Calculations on GeSiO4 (space group Cmmm) (+1% biaxial strain in the (001) plane) with GGA-PBEsol yield an energy relative to the unstrained cell of 2.178 meV/atom and a mean in-plane stress, positive in tension of 4.266 GPa. Calculations on Nb2AsP (space group Imm2) (+3% shear strain between [010] and [100]) with PET-OMat-S (machine-learned potential) yield an energy relative to the unstrained cell of 7.932 meV/atom and a shear stress of 4.909 GPa. With PET-OMat-S (machine-learned potential), we obtain for ordered Mg0.5Zn0.5O (space group P4/mmm, #123) (+3% uniaxial strain along [110]) an energy relative to the unstrained cell of 3.850 meV/atom and a uniaxial stress, positive in tension of 3.978 GPa. Calculations on ordered Mg0.5Cd0.25Zn0.25O (space group P4/mmm, #123) (-1.5% biaxial strain in the (001) plane) with LDA yield an energy relative to the unstrained cell of 4.861 meV/atom and a mean in-plane stress, positive in tension of -5.002 GPa.